Calculations on Cl incorporated on the Se sublattice in SnSiS2Se2 (#5) (doped with 25% chlorine) with r²SCAN (remark: doubtful) yield a calculated widest gap near the Fermi level of 0.855 eV. With GGA-PBE, we obtain for a neutral vacancy on the W sublattice (site 4 of 5) in Mo2W5C7 (#8) (42-atom host supercell, chemical potentials taken from the elemental phases) a formation energy of 5.67 eV. Calculations on Ta2AsPO10 (#5) with GGA-PBEsol yield a volume of 13.3 Å³/atom. With r²SCAN, we obtain for Ag substituting for Zn (site 5 of 5) in Mg2Zn5O7 (R3m) (1 in 15) a substitution energy of 4.15 eV.